r²SCAN+U run on Tl2SnF6 [Fm-3m] finished: mass density = 6.51 g/cc
r²SCAN+rVV10 run on RbV2Te2 [P4/mmm] finished: mass density = 5.38 g/cc, cohesive energy per atom = 3.74 eV per atom, N(EF) = 0.639 per eV per atom
DFT (r2SCAN) run on GdIr [Pm-3m] finished: mass density = 14.12 g/cc, cohesive energy per atom = 6.34 eV per atom, N(EF) = 0.22 per eV per atom
DFT (r2SCAN) run on ZrTi4Be2N2 [I4/mmm] finished: mass density = 4.85 g/cc, energy above the lowest-energy combination of other phases = 81 meV/atom, cohesive energy per atom = 5.59 eV per atom, N(EF) = 0.49 per eV per atom